r²SCAN + SOC run on FeCo14Ge (P4/mmm) finished: magnetocrystalline anisotropy energy per unit volume = 0.16 MJ/m³, anisotropy energy E_ani = 0.012 meV per magnetic atom, anisotropy field Ba = 0.22 T, magnetic hardness parameter κ = 0.25, BH_max limit = 284 kJ/m³
r²SCAN with HSE06 band edges run on Ti3Sn7O20 (Cmmm), Nb_Ti, site 4l at 0 0.5 0.3, in the growth that favours it most (remark: further charges may be stable) finished: defect formation energy of the +1 charge state for EF at the valence band edge = -2.73 eV, defect formation energy of the 0 charge state for EF at the valence band edge = 0.30 eV
r²SCAN + SOC run on YNbPd2Sn2 (Pmn21), p-type carriers (remark: The undoped crystal's own electrons and holes change the coefficient by 10 μV/K or more up to 10¹⁹ per cm³ at 600 K and up to 10²⁰ at 900 K, and the second set's often at heavier doping and lower temperature too. Those values, of which some even have their sign reversed, hang on the gap, and on giving electrons and holes the same relaxation time. HSE06 gives these bands a gap of 0.54 eV) finished: Seebeck coefficient at 900 K and a carrier concentration of 1e+18 cm⁻³ = -59 μV/K, Seebeck coefficient at 900 K and a carrier concentration of 1e+19 cm⁻³ = 19 μV/K
DFT (r2SCAN) run on TiP2S6 (Fdd2) finished: S rms displacement from equilibrium along a, ⟨u_a²⟩^(1/2), at 298 K = 0.163 Å, S rms displacement from equilibrium along b, ⟨u_b²⟩^(1/2), at 298 K = 0.152 Å, rms thermal displacement of S atoms parallel to c at 298 K = 0.143 Å
DFT (r2SCAN) run on SrFeIrAs2 (I-4m2), 193Ir Mössbauer spectrum finished: Ir quadrupole splitting = 1.41 mm/s, Vzz(Ir) = 9.11 ×10²¹ V/m², Ir-site field-gradient asymmetry parameter = 0.11
DFT (r2SCAN) run on Au6Sn12Ge (R-3), 197Au Mössbauer spectrum finished: Au quadrupole splitting = -0.25 mm/s, Vzz(Au) = -2.21 ×10²¹ V/m², Au-site field-gradient asymmetry parameter = 0.64
r²SCAN+rVV10 run on ordered BaIrGe0.5Si0.5 (P4mm) finished: plasma frequency = 2.22 eV, rms band velocity at the Fermi level = 3.33 ×10⁵ m/s, ρλ = 35.5 ×10⁻¹⁶ Ω m², lowest free-carrier plasma energy = 1.39 eV, maximum plasma frequency = 2.54 eV, ρλ product along the best axis = 28.5 ×10⁻¹⁶ Ω m²
HSE06 + SOC run on Sn2S3 (P21/m), p-type carriers finished: max. power factor/τ (Seebeck magnitude ≥ 100 μV/K, T = 600 K) = 17 ×10¹⁰ W/(m K² s)
HSE06 + SOC run on LuAl3C3 (P63/mmc) finished: intrinsic a-axis thermopower at 300 K = -861 μV/K, undoped c-axis Seebeck coefficient at 300 K = 768 μV/K
r²SCAN + SOC run on FeCo14Ir (Amm2) finished: iron orbital moment m_orb for S ∥ c = 0.078 Bohr magnetons, iridium orbital moment m_orb for S ∥ c = 0.086 Bohr magnetons, m_orb(Fe) for M ∥ a = 0.067 Bohr magnetons, m_orb(Ir) for M ∥ a = 0.078 Bohr magnetons
r²SCAN + SOC run on VFeCoNi (Pmmm) finished: m_orb(Fe) for M ∥ a = 0.046 Bohr magnetons, orbital moment μL of Fe for b-axis magnetisation = 0.048 Bohr magnetons
DFT (r2SCAN) run on Sr2Ir2GaSi (P4mm), 193Ir Mössbauer spectrum finished: Ir quadrupole splitting = 2.27 mm/s, Vzz(Ir) = 14.3 ×10²¹ V/m², Ir-site field-gradient asymmetry parameter = 0.44
r²SCAN + SOC run on HfMn2SiC (Cmcm) finished: hafnium orbital moment m_orb for S ∥ c = 0.011 Bohr magnetons, manganese orbital moment m_orb for S ∥ c = 0.023 Bohr magnetons, m_orb(Mn) for M ∥ a = 0.024 Bohr magnetons
DFT (r2SCAN) run on W2NiIr (Pmmm), 193Ir Mössbauer spectrum finished: Ir quadrupole splitting = -1.88 mm/s, Vzz(Ir) = -11.0 ×10²¹ V/m², Ir-site field-gradient asymmetry parameter = 0.84
r²SCAN+rVV10 run on hexagonal Nb4AlC3(0001)/TaN(11-20) [P-62m] finished: contact potential difference Φ(film) − Φ(substrate) = -0.50 eV
r²SCAN+rVV10 with HSE06 band edges run on PbI2/TiNBr bilayer (remark: this method failed a lab check: barrier for holes) finished: VBO (bottom layer − the top layer) = -0.183 eV
r²SCAN+rVV10 run on V0.062Ge0.938S (Pnma), substitutionally disordered alloy finished: mean magnitude of ms(V) inside atomic spheres = 2.33 Bohr magnetons
r²SCAN with HSE06 band edges run on Ba4Hf3O10 (I4/mmm), Hf_i, in the growth that favours it most finished: defect formation energy E^f for a mid-gap Fermi level = 0.66 eV
r²SCAN+rVV10 with HSE06 band edges run on Ba3Sb2O (Pbam), F on O's site, in the growth that favours it most (remark: further charges may be stable) finished: defect formation energy E^f for a mid-gap Fermi level = 0.01 eV
DFT (r2SCAN) run on SrBi2O4 (I41) finished: effective mass of the electron polaron = 2.0 m₀
r²SCAN+rVV10 with HSE06 band edges run on rhombohedral Bi2Te3(0001) with a hexagonal WSe2(0001) overlayer finished: VBO (film − the substrate) = 0.15 eV, CBO (film − the substrate) = 1.46 eV
r²SCAN+rVV10 with HSE06 band edges run on orthorhombic Sb2S3(100) with an orthorhombic Bi2S3(100) overlayer finished: CBO (film − the substrate) = -0.60 eV
DFT (r2SCAN) run on GdOsB2 (Pnma) finished: absolute value of eQV_zz/h at the osmium nucleus = 395 MHz, highest NQR transition frequency for Os = 212 MHz, Vzz(B) = 0.24 ×10²¹ V/m²
r²SCAN+rVV10 run on Cu2HgGeTeSe3 (Cm) finished: absolute value of eQV_zz/h at the mercury nucleus = 72.9 MHz, highest NQR transition frequency for Hg = 40.4 MHz